Calculated properties

Task: estimate the r2SCAN result for GeNiSe in No. 14.
Answer: number of electrons in occupied 4p states per Se atom 4.4 and barycentre of the filled part of the Se 4p band referenced to the Fermi energy -4.05 eV

Q: What does r2SCAN give for ZrCu in Pnma?
A: The number of electrons in occupied 4d states per Zr atom is 3.2, the barycentre of the filled part of the Zr 4d band referenced to the Fermi energy is -1.85 eV, the number of electrons in occupied 3d states per Cu atom is 9.6 and the barycentre of the filled part of the Cu 3d band referenced to the Fermi energy is -3.60 eV.

Task: estimate the r2SCAN result for hR24-B3W.
Answer: number of electrons in occupied 5d states per W atom 4.7, barycentre of the filled part of the W 5d band referenced to the Fermi energy -4.67 eV, number of electrons in occupied 2p states per B atom 2.5 and barycentre of the filled part of the B 2p band referenced to the Fermi energy -5.55 eV

Q: What does r2SCAN give for CaCu2S4Sn in No. 121?
A: The number of electrons in occupied 3d states per Cu atom is 9.8, the VBM-referenced center of mass of the occupied Cu 3d partial DOS is -1.58 eV, the number of electrons in occupied 5s states per Sn atom is 1.2, the VBM-referenced center of mass of the occupied Sn 5s partial DOS is -9.12 eV, the number of electrons in occupied 5p states per Sn atom is 2.0 and the number of electrons in occupied 3p states per S atom is 4.9.

Task: estimate the r²SCAN+rVV10 result for CrGeTe3 in No. 148.
Answer: number of electrons in occupied 3d states per Cr atom 4.8, VBM-referenced center of mass of the occupied Cr 3d partial DOS -1.99 eV, number of electrons in occupied 4s states per Ge atom 1.4, VBM-referenced center of mass of the occupied Ge 4s partial DOS -9.19 eV, number of electrons in occupied 4p states per Ge atom 2.5 and number of electrons in occupied 5s states per Te atom 1.8

Task: estimate the r2SCAN result for BrCu in No. 225.
Answer: number of electrons in occupied 3d states per Cu atom 9.9, VBM-referenced center of mass of the occupied Cu 3d partial DOS -1.32 eV, number of electrons in occupied 4p states per Br atom 5.5 and VBM-referenced center of mass of the occupied Br 4p partial DOS -4.76 eV

Q: What does r2SCAN give for Rh2WO6 in P42/mnm?
A: The number of electrons in occupied 4d states per Rh atom is 7.2, the barycentre of the filled part of the Rh 4d band referenced to the Fermi energy is -2.95 eV, the number of electrons in occupied 5d states per W atom is 3.1, the barycentre of the filled part of the W 5d band referenced to the Fermi energy is -6.06 eV, the number of electrons in occupied 2p states per O atom is 4.8 and the barycentre of the filled part of the O 2p band referenced to the Fermi energy is -5.03 eV.

Q: What does r2SCAN give for PPd4Sb in No. 36?
A: The number of electrons in occupied 4d states per Pd atom is 9.2, the barycentre of the filled part of the Pd 4d band referenced to the Fermi energy is -3.49 eV, the number of electrons in occupied 5s states per Sb atom is 1.6, the barycentre of the filled part of the Sb 5s band referenced to the Fermi energy is -10.01 eV, the number of electrons in occupied 5p states per Sb atom is 3.3 and the barycentre of the filled part of the Sb 5p band referenced to the Fermi energy is -4.12 eV.